Calculated properties

[r2SCAN] zinc-blende ZnS, migration of the indium interstitial, path: the lowest for long-range travel, charge +1 (remark: a rival form or path lies close; not checked against measurements): minimum eigenvalue of ΔP_ij = P_ij(saddle) − ⟨P_ij(ground state)⟩, averaged over orientations, P being the elastic dipole tensor (positive for expansion) = -3.4 eV, intermediate principal component of the activation elastic dipole, saddle point minus orientation-averaged ground state (positive if it expands the crystal) = -3.2 eV, largest eigenvalue of ΔP_ij = P_ij(saddle) − ⟨P_ij(ground state)⟩ averaged over orientations (positive for lattice expansion) = 13.5 eV
[HSE06] rutile GeO₂ (P4₂/mnm), migration of the argon interstitial, path: the lowest for long-range travel along one line, charge 0 (remark: not checked against measurements): minimum eigenvalue of ΔP_ij = P_ij(saddle) − ⟨P_ij(ground state)⟩, averaged over orientations, P being the elastic dipole tensor (positive for expansion) = -6.7 eV, intermediate principal component of the activation elastic dipole, saddle point minus orientation-averaged ground state (positive if it expands the crystal) = 2.3 eV, largest eigenvalue of ΔP_ij = P_ij(saddle) − ⟨P_ij(ground state)⟩ averaged over orientations (positive for lattice expansion) = 10.8 eV
[PBEsol] sinoite (Si₂N₂O), migration of the argon interstitial, path: the lowest for long-range travel along one line, charge 0 (remark: not checked against measurements): minimum eigenvalue of ΔP_ij = P_ij(saddle) − ⟨P_ij(ground state)⟩, averaged over orientations, P being the elastic dipole tensor (positive for expansion) = -4.2 eV, intermediate principal component of the activation elastic dipole, saddle point minus orientation-averaged ground state (positive if it expands the crystal) = 0.7 eV, largest eigenvalue of ΔP_ij = P_ij(saddle) − ⟨P_ij(ground state)⟩ averaged over orientations (positive for lattice expansion) = 5.8 eV
[r2SCAN] HfSiO₄ (I4₁/amd), migration of the tantalum interstitial, path: the lowest for long-range travel along one line, charge +2 (remark: a rival form or path lies close; the supercell may bias an open shell's anisotropy; not checked against measurements): minimum eigenvalue of ΔP_ij = P_ij(saddle) − ⟨P_ij(ground state)⟩, averaged over orientations, P being the elastic dipole tensor (positive for expansion) = -8.8 eV, intermediate principal component of the activation elastic dipole, saddle point minus orientation-averaged ground state (positive if it expands the crystal) = 2.7 eV, largest eigenvalue of ΔP_ij = P_ij(saddle) − ⟨P_ij(ground state)⟩ averaged over orientations (positive for lattice expansion) = 7.5 eV